compound; space group; theory; spin magnetic moment of Ir [Bohr magnetons]; lab value
B2 LuIr; Pm-3m, #221; BLYP; 0.00; -
monoclinic sodium iridate; C2/m, #12; PBEsol; 0.44; ordered moment 0.22 μB (for Ir, zigzag order, neutron diffraction)